- Ta2W2CN3 (Pmm2): vdW-DF-cx (remark: doubtful: it includes the strain energy of another functional's geometry) formation energy from the elements -0.70 eV per atom